Computed values

According to HSE06, the (010) surface of Mg2CdS2Se [Cmc21] (3.6 Å film) has an ionization potential (IP) of 6.78 eV. According to HISS+SOC, a two-dimensional crystal of trigonal Li₂PdI₆ [P3̄1m] (2 layers) has an ionization potential (IP) of 6.45 eV. At the r2SCAN level, monoclinic Pb₃CdSnTe₅(010) surface [Cm] (9.0 Å film) shows an ionization potential (IP) of 4.96 eV. According to LDA, monoclinic TiSnS₄(001) surface [P2₁/c] (12.2 Å film) has an ionization potential (IP) of 5.36 eV. At the r2SCAN+rVV10 level, trigonal Pb₃Se₂Te(112̄0) surface [P3̄m1] (4.4 Å film) shows an ionization potential (IP) of 4.99 eV. According to PBEsol, monoclinic SrPSe₃(110) surface [P2₁/c] (9.2 Å film) has an ionization potential (IP) of 4.74 eV. At the HSE06 level, orthorhombic Lu₂Te₃(001) surface [Fddd] (12.6 Å film) shows an ionization potential (IP) of 5.47 eV. According to PBEsol, monoclinic KNO₂(010) surface [P2₁/c] (4.8 Å film) has an ionization potential (IP) of 5.23 eV. According to r2SCAN, orthorhombic ordered InP₀.₂₅As₀.₇₅(100) surface [Pmn2₁] (8.5 Å film) has an ionization potential (IP) of 5.20 eV. According to r2SCAN+rVV10, a sheet of HfS2 [R-3m] (2 layers) has an ionization potential (IP) of 6.69 eV. According to HSE06, orthorhombic SrWO₄(110) surface [Cmc2₁] (11.2 Å film) has an ionization potential (IP) of 7.08 eV. According to r2SCAN, hexagonal CsNiI₃(101̄0) surface [P6₃/mmc] (13.7 Å film) (remark: not the ground state) has an ionization potential (IP) of 4.94 eV.